Computed values

- Ir10CoAu (space group C2/m): vdW-DF-C09 (remark: doubtful: it includes the strain energy of another functional's geometry) energy of mixing from Ir5Au and Ir5Co in the Cmmm structure 25.26 meV/atom